DFT (r2SCAN) gives ordered Hf$_{1.5}$Zr$_{1.5}$In in Pmmm, orthorhombic a Re(ε) at 633 nm of -5.9 and an ε″(633 nm) of 22.
DFT (r2SCAN) predicts that the Zr-Fe-Ir compound ZrFe$_4$Ir in F$\bar{4}$3m, cubic has a Re(ε) at 633 nm of -4.0 and an ε″(633 nm) of 27.